Calculated properties

Compound & Space group & System & Functional & Remark & Total spin magnetic moment of the cell [μB] \\
\hline
Ca3SiO5 (tricalcium silicate) & P63mc & point defect V_Si⁰, 36-atom simulation cell & hybrid DFT (HSE06) & doubtful: two programs disagree under PBEsol & 4 \\